Relaxed structures from a DFT study of a free-standing 0.76 nm thick (111) film of CoSi (P213); 12 atomic layers, unlike faces with the top one Co-terminated and cut 0.71 Å above the next Si layer, with 3 H atoms/nm² adsorbed in an ordered layer on the top face

They can include metastable forms, forms that only their symmetry keeps from distorting, and reference structures, such as a clean host or a free molecule. Many lattices were held, and may come from another functional.

A film (12 Co, 1 H and 12 Si atoms), relaxed in PBEsol:
25
Lattice="6.1989 0 0 3.0995 5.3684 0 0 0 22.4" pbc="T T F"
Si 6.197 3.587 7.528
Co 2.497 0.403 8.406
Co 4.605 1.975 8.406
Co 2.189 3.015 8.406
Si 6.747 1.468 8.908
Si 4.085 4.17 8.907
Si 7.756 5.125 8.907
Co 6.196 3.588 9.847
Si 3.096 1.799 10.074
Co 1.534 0.123 10.795
Co 5.327 1.284 10.795
Co 2.425 3.989 10.795
Si 7.172 2.357 11.613
Si 4.639 3.358 11.613
Si 6.772 5.05 11.614
Co 3.094 1.799 12.326
Si 6.194 0.009 12.472
Co 5.54 2.245 13.389
Co 7.683 3.696 13.389
Co 5.356 4.826 13.392
Si 4.084 0.581 14.205
Si 1.541 1.552 14.206
Si 3.651 3.262 14.212
Co 6.192 0.008 14.585
H 3.097 1.814 15.305

A film (12 Co, 1 H and 12 Si atoms), relaxed in PBEsol:
25
Lattice="6.1989 0 0 3.0995 5.3684 0 0 0 22.4" pbc="T T F"
Si 6.16 3.555 7.611
Co 2.455 0.369 8.482
Co 4.571 1.939 8.485
Co 2.154 2.987 8.488
Si 6.712 1.436 8.99
Si 4.048 4.135 8.988
Si 7.719 5.091 8.996
Co 6.159 3.556 9.922
Si 3.06 1.761 10.146
Co 1.5 0.089 10.876
Co 5.287 1.247 10.875
Co 2.388 3.95 10.896
Si 7.129 2.329 11.682
Si 4.598 3.326 11.68
Si 6.74 5.009 11.696
Co 3.054 1.757 12.379
Si 9.271 5.353 12.573
Co 5.465 2.139 13.408
Co 5.282 4.854 13.436
Co 7.753 3.667 13.469
Si 4.069 0.457 14.206
Si 1.406 1.536 14.195
Si 3.69 3.273 14.22
Co 9.259 5.333 14.763
H 0.841 0.884 15.7

A film (12 Co, 1 H and 12 Si atoms), relaxed in PBEsol:
25
Lattice="6.1989 0 0 3.0995 5.3685 0 0 0 22.4" pbc="T T F"
Si 6.195 3.591 7.58
Co 2.492 0.406 8.451
Co 4.608 1.975 8.454
Co 2.191 3.024 8.457
Si 6.75 1.473 8.959
Si 4.085 4.172 8.957
Si 7.755 5.129 8.965
Co 6.197 3.595 9.891
Si 3.098 1.798 10.114
Co 1.539 0.126 10.845
Co 5.326 1.285 10.845
Co 2.427 3.987 10.864
Si 7.167 2.367 11.649
Si 4.637 3.364 11.649
Si 6.78 5.047 11.663
Co 3.092 1.795 12.35
Si 0.013 0.021 12.542
Co 5.506 2.175 13.376
Co 7.795 3.707 13.435
Co 5.324 4.893 13.402
Si 4.113 0.495 14.173
Si 1.444 1.575 14.161
Si 3.733 3.311 14.188
Co 0.007 0 14.732
H 0.936 0.879 15.663

A film (12 Co, 1 H and 12 Si atoms), relaxed in PBEsol:
25
Lattice="6.1989 0 0 3.0995 5.3685 0 0 0 22.4" pbc="T T F"
Si 6.192 3.582 7.55
Co 2.493 0.399 8.438
Co 4.599 1.966 8.443
Co 2.188 3.007 8.437
Si 6.742 1.463 8.931
Si 4.083 4.164 8.93
Si 7.754 5.117 8.928
Co 6.194 3.584 9.87
Si 3.093 1.794 10.117
Co 1.538 0.121 10.817
Co 5.321 1.286 10.832
Co 2.431 3.981 10.812
Si 7.176 2.342 11.63
Si 4.652 3.353 11.645
Si 6.776 5.053 11.621
Co 3.103 1.803 12.393
Si 0.009 0.006 12.492
Co 7.695 3.696 13.345
Co 5.359 4.836 13.411
Co 5.553 2.235 13.457
Si 4.13 0.502 14.152
Si 3.688 3.318 14.157
Si 1.555 1.578 14.339
Co 0.008 0.004 14.61
H 2.425 1.893 15.6

A film (12 Co, 1 H and 12 Si atoms), relaxed in PBEsol:
25
Lattice="6.1989 0 0 3.0995 5.3684 0 0 0 22.4" pbc="T T F"
Si 6.201 3.586 7.586
Co 2.498 0.399 8.457
Co 4.614 1.972 8.457
Co 2.193 3.019 8.457
Si 6.754 1.466 8.963
Si 4.089 4.168 8.963
Si 7.761 5.124 8.963
Co 6.201 3.586 9.897
Si 3.102 1.797 10.114
Co 1.544 0.122 10.86
Co 5.331 1.285 10.86
Co 2.431 3.983 10.86
Si 7.18 2.346 11.649
Si 4.638 3.359 11.649
Si 6.786 5.054 11.649
Co 3.102 1.797 12.354
Si 6.201 0.007 12.536
Co 5.519 2.229 13.437
Co 7.717 3.674 13.437
Co 5.368 4.855 13.437
Si 4.126 0.558 14.204
Si 1.517 1.529 14.204
Si 3.663 3.303 14.204
H 6.201 3.586 14.231
Co 6.201 0.007 14.671

A film (12 Co, 1 H and 12 Si atoms), relaxed in r2SCAN:
25
Lattice="6.1989 0 0 3.0995 5.3684 0 0 0 22.4" pbc="T T F"
Si 6.201 3.586 7.59
Co 2.493 0.403 8.46
Co 4.613 1.966 8.46
Co 2.199 3.021 8.46
Si 6.752 1.469 8.959
Si 4.092 4.167 8.959
Si 7.759 5.122 8.959
Co 6.201 3.586 9.897
Si 3.102 1.797 10.12
Co 1.548 0.121 10.862
Co 5.33 1.288 10.862
Co 2.428 3.98 10.862
Si 7.178 2.342 11.651
Si 4.636 3.362 11.651
Si 6.79 5.053 11.651
Co 3.102 1.797 12.353
Si 6.201 0.007 12.536
Co 5.513 2.232 13.441
Co 7.718 3.667 13.441
Co 5.373 4.859 13.441
Si 4.13 0.559 14.199
Si 1.516 1.525 14.199
Si 3.659 3.306 14.199
H 6.201 3.586 14.218
Co 6.201 0.007 14.671

A film (12 Co, 1 H and 12 Si atoms, net moment 5 μB), relaxed in r2SCAN:
25
Lattice="6.1989 0 0 3.0995 5.3684 0 0 0 22.4" pbc="T T F"
Si 6.201 3.586 7.545
Co 2.489 0.401 8.453
Co 4.617 1.963 8.453
Co 2.2 3.026 8.453
Si 6.743 1.458 8.902
Si 4.087 4.181 8.902
Si 7.773 5.12 8.902
Co 6.201 3.586 9.906
Si 3.102 1.797 10.096
Co 1.528 0.104 10.879
Co 5.355 1.28 10.879
Co 2.423 4.006 10.879
Si 7.178 2.351 11.659
Si 4.643 3.357 11.659
Si 6.782 5.05 11.659
Co 3.102 1.797 12.34
Si 6.201 0.007 12.575
Co 5.495 2.228 13.457
Co 7.731 3.653 13.457
Co 5.379 4.877 13.457
Si 4.136 0.546 14.218
Si 1.501 1.526 14.218
Si 3.668 3.318 14.218
H 6.201 3.586 14.215
Co 6.201 0.007 14.716
